Computed values

CuLuNI(11-20) surface in P3m1, 7.4 Å slab | HSEsol | ionization potential (IP) 4.71 eV